Calculated properties

compound; system; theory; remark; energy relative to AbC AcB stacking [meV per unit cell]; interlayer spacing between the facing atomic planes [Å]
PtSSe/SnS₂ heterobilayer (top/bottom) in AbC/BaC stacking, upper layer S-Pt-Se bottom to top; sites lettered from the bottom, anions in capitals, strained to a common lattice; rev-vdW-DF2; "not checked against measurements; sensitive to the choice of valence shells"; -5.61; 2.801